DFT results

## KMgInSb2 (I-4m2)
DFT (r2SCAN) results
ε_∞ (r2SCAN): 9.53

## RbKSiF6 (P4/nmm)
DFT (r2SCAN) results
ε_∞ (r2SCAN): 1.88

## Rb2O (P-6)
DFT (r2SCAN) results
ε_∞ (r2SCAN): 3.34

## KYTe2 (R-3m)
DFT (r2SCAN) results
ε_∞ (r2SCAN): 5.90